DFT results

ScHf2ZrN5 [Cmcm] | r2SCAN | atomic volume: 11.9 Å3/atom
SrCaHf2O6 [R3] | r²SCAN+rVV10 | atomic volume: 13.3 Å3/atom
KAg3GaTa3O12 [P2_1/m] | r2SCAN | atomic volume: 11.7 Å3/atom
La3ZnAlO7 [P6_3] | r2SCAN | atomic volume: 13.9 Å3/atom